Calculated properties

Compound; Space group; Case; Method; Remark; Activation energy of diffusion at a fixed vacancy concentration [eV]
RuSi; Pm-3m, #221; zinc diffusion by exchange with a vacancy, on Si's site, paired with a vacancy of Si; r2SCAN; "this method missed its lab check; may not be converged with the cell's size"; 2.28
TaB2; P6/mmm, #191; potassium diffusion by exchange with a vacancy, on Ta's site, paired with a vacancy of Ta; RPBE on r2SCAN geometries; the same calculation in r2SCAN missed its lab check; 6.19
WC; P-6m2; Au migration by the vacancy mechanism, on C's site, paired with a vacancy of C; RPBE on r2SCAN geometries; "the same calculation in r2SCAN missed its lab check; an upper bound"; 2.96
Ti2CN; I41/amd, #141; diffusion of titanium-site hafnium via titanium vacancies, an ordered alloy; optB86b-vdW on r2SCAN geometries; the same calculation in r2SCAN missed its lab check; 4.53